According to r²SCAN+rVV10, the AlGaAs₂ (001) [zincblende (100)]/cubic ZnS (110) interface has a separation work of 0.518 J/m², a d_min (film–substrate) of 2.27 Å and an interface dipole Δ of -0.429 eV.